DFT results

formula & symmetry & functional & remark & Seebeck coefficient at zero doping and 300 K with 1/τ(E) ∝ DOS(E) [μV/K] & Seebeck coefficient at zero doping and 600 K with 1/τ(E) ∝ DOS(E) [μV/K] & Seebeck coefficient at zero doping and 900 K with 1/τ(E) ∝ DOS(E) [μV/K] \\
\hline
BaNiN3 & C2/m & r2SCAN + spin-orbit coupling & The undoped crystal's own electrons and holes change the coefficient by 10 μV/K or more up to 10¹⁹ per cm³ at 600 K and up to 10²⁰ at 900 K, and the second set's often at heavier doping and lower temperature too. Those values, of which some even have their sign reversed, hang on the gap, and on giving electrons and holes the same relaxation time. r2SCAN usually makes a gap too narrow. HSE06 gives these bands a gap of 1.66 eV; The holes are so heavy that they may hop rather than move in bands, which the calculation assumes & -640 & -256 & -118 \\